Calculated properties

Within G0W0@r2SCAN + r2SCAN relaxation energies, tungsten at the barium position in rhombohedral BaO3Ti (remark: spin-orbit coupling matters here, and is left out; less sure for a partly filled d or f shell; the host's gap is unsure; not converged with the cell's size; not checked against measurements) is found to have an E(+3/+2) - E_VBM of 2.99 eV.